First-principles data

At the LDA level, TaSnS₄ (P2/m) shows a density of states within about 0.2 eV of the Fermi energy of 0.390 states/eV per atom.
At the HSE06 level, zinc-blende AlP shows a calculated band gap E_g of 2.36 eV. When it is measured, the band gap is 2.41 eV (zincblende, 298 K, indirect).